Calculated properties

ωB97M-V/C-PCM//B3LYP-D4 predicts that aqueous-phase Si–N bond scission by HF + H3O⁺ in the SiCN model cluster Si(CH3)(NH2)2-NHSiH3 (3 additional explicit water molecules, 1 M preassociated etchant, associative pathway) (remark: this method missed its lab check; probably overstates the barrier, as another protonated group would leave first; another path, with a much lower barrier, may be taken instead; ωB97M-V's Si-N barriers are far below those from measured etch rates) has an activation free energy at 25 °C (largest rise from the reactants or any earlier minimum) of 55.5 kJ/mol and a log₁₀(k_TST/s⁻¹) per bond (25 °C, [preassociated etchant] = 1 M) of 3.1.
r2SCAN-D4/SMD//B3LYP-D4 predicts that Si–Si scission by aqueous NH4⁺/HF2⁻ in Si(OH)3-SiH3 (Si cluster model) (associative mechanism, not the lowest pathway located, 3 additional explicit waters, preformed etchant complex at 1 mol/L) (remark: this method missed its lab check) has an activation free energy at 25 °C (largest rise from the reactants or any earlier minimum) of 72.8 kJ/mol.
PBE0-D3(BJ)/SMD//B3LYP-D4 gives Si-N bond breaking by H3PO4(aq) in SiCN modeled as a Si(CH3)(OH)2-NHSiH3 cluster (3 added explicit waters, c(etchant) = 1 mol/L, along the associative path) (remark: this method missed its lab check; ωB97M-V's Si-N barriers are far below those from measured etch rates) an activation free energy at 25 °C (largest rise from the reactants or any earlier minimum) of 42.3 kJ/mol and a log10 of the per-bond transition state theory rate in s⁻¹ at 25 °C in 1 M etchant of 5.4.
ωB97M-V/SMD//B3LYP-D4 predicts that Ga-P bond breaking by HCl(aq) in GaP modeled as a Ga(OH)2(H2O)-PH2 cluster (3 more waters included explicitly, 1 mol dm⁻³ etchant with its components already associated, metal first takes up the new ligand) (remark: this method missed its lab check; the metal has fewer neighbors than in many solids, so may react far more easily than its film; the metal may hold too few waters; ωB97M-V's barriers on metals are below measured ones) has an activation free energy at 25 °C (largest rise from the reactants or any earlier minimum) of 73.6 kJ/mol and a log₁₀(k_TST/s⁻¹) per bond (25 °C, [preassociated etchant] = 1 M) of -0.1.
ωB97M-V/C-PCM//B3LYP-D4 predicts that the aqueous cleavage of the Ge-O bond of GeH(GeH3)2-OH (a cluster model of germanium) by F⁻ (3 added explicit waters, c(etchant) = 1 mol/L, along the associative path) (remark: this method missed its lab check; rough, as its top isn't a saddle) has an activation free energy at 25 °C (largest rise from the reactants or any earlier minimum) of 93.1 kJ/mol and a log10 of the per-bond transition state theory rate in s⁻¹ at 25 °C in 1 M etchant of -3.5.
LC-ωPBE-D3(BJ)/SMD//B3LYP-D4 predicts that the aqueous oxidation of the Si-Si bond of SiH2(SiH3)-SiH3 (a cluster model of silicon) by H2O2 with NH3 (3 further explicit waters, etchant at 1 mol/L, its parts already together, multistep oxidation) (remark: this method missed its lab check) has an activation free energy at 25 °C (largest rise from the reactants or any earlier minimum) of 106.4 kJ/mol and a log₁₀(k_TST/s⁻¹) per bond (25 °C, [preassociated etchant] = 1 M) of -5.8.
ωB97M-V/C-PCM//B3LYP-D4 predicts that Si-Si bond oxidation by Cl2 in water (silicon cluster model Si(SiH3)F2-SiH3) (3 additional explicit water molecules, 1 M etchant, single-step oxidation, alternative to the lowest pathway found) (remark: this method missed its lab check) has an activation free energy at 25 °C (largest rise from the reactants or any earlier minimum) of 76.8 kJ/mol.
PBE0-D3(BJ)/SMD//B3LYP-D4 gives the aqueous cleavage of the In-N bond of InCl2(H2O)-NH2 (a cluster model of InN) by HBr (3 further explicit waters, etchant at 1 mol/L, its parts already together, a path on which the metal first binds the new group) (remark: this method missed its lab check; the metal has fewer neighbors than in many solids, so may react far more easily than its film; the metal may hold too few waters; ωB97M-V's barriers on metals are below measured ones) an activation free energy at 25 °C (largest rise from the reactants or any earlier minimum) of 49.9 kJ/mol and a log₁₀(k_TST/s⁻¹) per bond (25 °C, [preassociated etchant] = 1 M) of 4.0.
ωB97M-V/SMD//B3LYP-D4 gives F⁻ attack on a Si(OH)F2-OSiH3 cluster representing SiO2 with Si–O bond rupture in aqueous medium (3 added explicit waters, c(etchant) = 1 mol/L, along the associative path) (remark: this method missed its lab check) an activation free energy at 25 °C (largest rise from the reactants or any earlier minimum) of 69.1 kJ/mol, a log10 of the per-bond transition state theory rate in s⁻¹ at 25 °C in 1 M etchant of 0.7 and a log10 of the bimolecular Eyring rate constant per bond (L mol⁻¹ s⁻¹, 25 °C, dilute limit) of 3.4.
ωB97M-V/C-PCM//B3LYP-D4 gives aqueous-phase Ge–O bond scission by HF + H3O⁺ in the GeO2 model cluster Ge(OH)2F-OGe(OH)3 (3 additional explicit water molecules, 1 M preassociated etchant, associative pathway) (remark: this method missed its lab check) an activation free energy at 25 °C (largest rise from the reactants or any earlier minimum) of 32.9 kJ/mol and a log₁₀(k_TST/s⁻¹) per bond (25 °C, [preassociated etchant] = 1 M) of 7.0.
PBE0-D3(BJ)/SMD//B3LYP-D4 gives hydrolytic Si–O cleavage facilitated by aqueous ethylenediamine in a SiF3-OSiH3 cluster representing SiO2 (plus 3 explicit H2O, etchant conc. 1 M, proceeding associatively on a path other than the lowest found) (remark: this method missed its lab check; rough, as a constrained structure stands in for a saddle) an activation free energy at 25 °C (largest rise from the reactants or any earlier minimum) of 45.8 kJ/mol.
LC-ωPBE-D3(BJ)/SMD//B3LYP-D4 gives Ta-O bond breaking by HF(aq) in Ta2O5 modeled as a TaO(OH)2-OTaO(OH)2 cluster (3 additional explicit water molecules, 1 M etchant, alternative to the lowest pathway found, incoming group binds to the metal first) (remark: this method missed its lab check; the metal has fewer neighbors than in many solids, so may react far more easily than its film; the metal may hold too few waters; ωB97M-V's barriers on metals are below measured ones; forms with a further bridge, which can be much lower, were left out) an activation free energy at 25 °C (largest rise from the reactants or any earlier minimum) of 99.1 kJ/mol.
r2SCAN-D4/SMD//B3LYP-D4 gives Si(SiH3)3-Br + H2O (aqueous Si-Br cleavage assisted by H3PO4, cluster model of halogen-etched Si) (3 added explicit waters, c(etchant) = 1 mol/L, along the associative path) (remark: this method missed its lab check; rough, as its top isn't a saddle) an activation free energy at 25 °C (largest rise from the reactants or any earlier minimum) of 42.1 kJ/mol and a log10 of the per-bond transition state theory rate in s⁻¹ at 25 °C in 1 M etchant of 5.4.
LC-ωPBE-D3(BJ)/SMD//B3LYP-D4 predicts that the reaction SiF3-SiH3 + H2O (Si-Si cleavage, aqueous, Si cluster model) (associative route in pure H₂O, 3 explicit waters in addition to the reactants) (remark: this method missed its lab check) has an activation free energy at 25 °C (largest rise from the reactants or any earlier minimum) of 112.7 kJ/mol and a base-10 logarithm of the per-bond Eyring rate (s⁻¹) in neat water at 25 °C of -7.0.
r2SCAN-D4/SMD//B3LYP-D4 gives Ti–O bond cleavage by HF in the titanium silicate cluster model Ti(OH)3-OSi(OH)3 in aqueous solution (3 added explicit waters, c(etchant) = 1 mol/L, via initial addition of the new group to the metal) (remark: this method missed its lab check; the metal has fewer neighbors than in many solids, so may react far more easily than its film; the metal may hold too few waters; ωB97M-V's barriers on metals are below measured ones; forms with a further bridge, which can be much lower, were left out) an activation free energy at 25 °C (largest rise from the reactants or any earlier minimum) of 34.8 kJ/mol and a log10 of the per-bond transition state theory rate in s⁻¹ at 25 °C in 1 M etchant of 6.7.
ωB97M-V/C-PCM//B3LYP-D4 predicts that Si-N bond breaking in silicon nitride (modeled by the cluster Si(NH2)3-N(SiH3)2) by an aqueous F⁻/NH4⁺ etchant (associative mechanism, not the lowest pathway located, 3 additional explicit waters, preformed etchant complex at 1 mol/L) (remark: this method missed its lab check; ωB97M-V's Si-N barriers are far below those from measured etch rates) has an activation free energy at 25 °C (largest rise from the reactants or any earlier minimum) of 89.0 kJ/mol.